According to DFT (r2SCAN), Pt₅NiVTa (P4/mmm) has a bulk modulus B0 of 248 GPa.